DFT results

| crystal | space group | system | functional | remark | net magnetic moment μ [μ_B/atom] | measured |
|---|---|---|---|---|---|---|
| Ge2MoCrTe6 | - | 2D slab, under an in-plane biaxial strain of -2% | LDA | - | 0.55 | - |
| CdMnSeTe | R3m | +2% uniaxial strain along [0001], other dimensions held | PBE+U | not the ground state | 1.25 | - |
| CoLiF4 | P21/c | - | r2SCAN | - | 0.00 | - |
| CuMgO2 | Pmn21 | - | PBE+U | - | 0.25 | - |
| RuTiCa2O6 | P4/mmm | - | PBE | - | 0.07 | - |
| nickel monoxide (NiO) | - | 2D slab | PBEsol | - | 0.50 | - |
| CaNiV2O7 | Pmmn | - | PBE+U | - | 0.18 | - |
| cubic SrVO3 | Pm-3m | - | PW91 | - | 0.06 | - |
| Co2AgTa | P4/mmm | lattice parameters set to TaRuCo2 values | PBE | - | 0.00 | - |
| Co11HfY | Imm2 | sheared by +1.12% between the [001] and [010] axes | PBEsol | - | 1.12 | - |
| lanthanum orthoferrite (LaFeO3) | Pm-3m | - | PBE+rVV10L | - | 0.53 | LaFeO3 (orthorhombic perovskite, Pnma): saturation moment per atom 0.0088 μB (single crystal, in a saturating field, weak ferromagnetic moment of canted antiferromagnet) |
| Cr2Ti2SrO9 | Pmmn | - | r2SCAN | - | 0.29 | - |
| VMnP2S6 | C2 | - | r²SCAN+rVV10 | - | 0.20 | - |
| Gd3Au6Sn3Si2 | Pmmn | - | PBE+U | - | 0.00 | - |
| fcc erbium metal | - | under uniaxial strain of -1.6% in the [001] direction | PBEsol | - | 2.19 | unstrained Er (P63/mmc): saturation moment per atom 9 μB (observed saturation moment) |
| TaCrN2 | R-3m | - | r2SCAN | - | 0.50 | - |